First-principles data

A neutral Pd vacancy in RbKPdBr4 [Pmmm] (28-atom cell) was studied in DFT (PBEsol), where its total spin moment ms of the cell equals 2 Bohr magnetons and its largest atomic spin magnetic moment equals 0.410 Bohr magnetons.
Within r2SCAN meta-GGA, the N_{O} defect (site 2 of 4) in Na2BSO4F3 [No. 2] (4.17% N doping) (remark: doubtful: the cell isn't fully relaxed) is found to have a total spin moment ms of the cell of 1 Bohr magnetons and a largest atomic spin magnetic moment of 0.516 Bohr magnetons.